Calculated properties

We ran rev-vdW-DF2 on the band of the Si-O stretch of OH bonded to Si (the lower in wavenumber of 2 such; one mode per cell) at the reacting site after the step O-H* + Mo(NtBu)2(NMe2)2 → O-Mo(NtBu)2(NMe2)* + HNMe2 on α-cristobalite SiO2(101) with 4.9 single silanols per nm² (1.6 nm² cell) (remark: the product may have lower forms) and found that its mean length of the stretching bonds is 1.646 Å.